Q: What does AM05 give for niobium(IV) oxide [I4_1/a, No. 88] (remark: doubtful: it includes the strain energy of another functional's geometry)?
A: The total energy with respect to the C2/m structure is -28.04 meV per atom.

Q: What does SCAN give for bismuth(I) iodide [Pm-3m, No. 221] (remark: doubtful: it includes the strain energy of another functional's geometry)?
A: The total energy with respect to the C2/m structure is 645.2 meV per atom.

Task: estimate the MACE-MPA-0+D3(BJ) (machine-learned potential) result for TiO2 [Pnma].
Answer: total energy with respect to the C2/m structure 67.47 meV per atom

Task: estimate the SCAN result for titanium(II) oxide [P-6m2, No. 187] (remark: doubtful: it includes the strain energy of another functional's geometry).
Answer: total energy with respect to the C2/m structure 19.79 meV per atom

Task: estimate the SevenNet-0 (machine-learned potential) result for ilmenite cadmium metastannate [R-3, No. 148].
Answer: total energy with respect to the C2/m structure -87.67 meV per atom

Task: estimate the rigid-ion Morse (force field) result for rutile-type zirconium(IV) oxide.
Answer: total energy with respect to the C2/m structure -216.8 meV per atom

Q: What does WC give for ferroelectric lithium metaniobate (started as Cc) (remark: doubtful: it includes the strain energy of another functional's geometry)?
A: The total energy with respect to the C2/m structure is -47.13 meV per atom.